[DFT (PBEsol)] VTiC2, (11-20) film, film thickness ~7 Å, plane indexed on the ordered lattice, W replacing the outermost V atoms: density of states within about 0.2 eV of the Fermi energy = 0.613 states/eV per atom
[DFT-LDA] AgTaHf(101) surface in P4/nmm, 12.8-Å-thick slab: density of states within about 0.2 eV of the Fermi energy = 0.967 states/eV per atom
[DFT (PBEsol)] Li2NbF6 in P-31m, (10-10) surface, 17.1 Å film: density of states within about 0.2 eV of the Fermi energy = 1.540 states/eV per atom
[vdW-DF-cx] Ir3Ni in P4/mmm, (110) surface, 7.6 Å film: density of states within about 0.2 eV of the Fermi energy = 1.594 states/eV per atom
[rVV10] OsO2Cl2 in I4/mmm, sheet, 1L (remark: doubtful): density of states within about 0.2 eV of the Fermi energy = 0.970 states/eV per atom, degree of spin polarisation around EF = -13.34 %, largest local magnetic moment (spin contribution) = 0.114 Bohr magnetons
[v2-sregTM] CaLa2Te3 in P-3m1, (10-10) surface, 7.8 Å film: density of states within about 0.2 eV of the Fermi energy = 1.072 states/eV per atom
[HSE06 hybrid DFT] Zn2InAl2 in I4/mmm, (100) surface, 5.9 Å film: density of states within about 0.2 eV of the Fermi energy = 0.390 states/eV per atom
[DFT (PBEsol)] SnRuLa(001) surface in C2/m, 5.0-Å-thick slab: density of states within about 0.2 eV of the Fermi energy = 0.328 states/eV per atom
[r²SCAN+SOC] Al3CuAu2Hf3(10-10) surface in P-62m, 17.5-Å-thick slab: density of states within about 0.2 eV of the Fermi energy = 0.470 states/eV per atom
[SOGGA] Sn3TeSe3 in P21/m, (001) surface, 11.6 Å film (remark: doubtful): density of states within about 0.2 eV of the Fermi energy = 0.491 states/eV per atom
[HSE06 hybrid DFT] InVTiC(11-20) surface in P63mc, 6.1-Å-thick slab: density of states within about 0.2 eV of the Fermi energy = 0.411 states/eV per atom
[r2SCAN meta-GGA] PtNb8, (110) film, ~14 Å thick, outermost Nb replaced by Ta: density of states within about 0.2 eV of the Fermi energy = 0.869 states/eV per atom
[DFT (PBEsol)] AlInAu3(001) surface in P21/m, 16.1-Å-thick slab: density of states within about 0.2 eV of the Fermi energy = 0.293 states/eV per atom
[r2SCAN meta-GGA] Cu5Pt7(010) surface in C2/m, 4.0-Å-thick slab: density of states within about 0.2 eV of the Fermi energy = 1.062 states/eV per atom
[HSEsol] ZnRh2Y2(100) surface in C2/c, 9.5-Å-thick slab: density of states within about 0.2 eV of the Fermi energy = 0.472 states/eV per atom
[DFT (PBEsol)] Mg2PtAg3O6, (010) film, about 14 Å thick ({11-20} on the underlying hexagonal axes), with Ba for the outermost Mg: density of states within about 0.2 eV of the Fermi energy = 0.568 states/eV per atom